C on O's site with added H near the interface of amorphous SiO2 on amorphous InGaZnO4 (model 2) (6.6 Å into the amorphous InGaZnO4 from interface 1) was studied in HISS (remark: one site in one model; shallow levels aren't counted; the passivant doesn't stay bonded at the defect; includes a wider rearrangement of the stack; its depth differs with its charge), where its equilibrium charge state for EF = E_VBM of a-InGaZnO4 equals 7 e and its stable charge q with the Fermi energy at the amorphous InGaZnO4 conduction-band edge equals -1 e.